DFT (r2SCAN) predicts that a +2 charged peroxide defect (self-trapped holes) in melt-quenched amorphous InGaZnO4 (3 K/ps) (in a few-Å radius around an O site at the VB edge, original nearest neighbors Ga 1.82 Å, Zn 1.89 Å, Zn 1.90 Å) (remark: a learned potential made the glass; not checked against measurements, and a related check on crystals missed; a single hole may be bound too weakly; one site in one model; includes a lasting rearrangement of the glass) has a transition level ε(2+/+) measured down from the CBM of 1.43 eV and a transition level ε(2+/+) measured from the VBM of 0.13 eV.
HSE06 (relaxed in HSE06) predicts that a doubly H-occupied O vacancy in amorphous indium gallium zinc oxide (In:Ga:Zn = 3:1:1) (site average) (remark: a learned potential made the glass; not checked against measurements; the RPA puts such levels lower in energy) has a transition level ε(2+/0) measured down from the CBM of -0.83 eV and a +2/0 defect level depth below the conduction band edge (positive = below EC), after any hop to a lower-energy site in each charge state of -0.65 eV.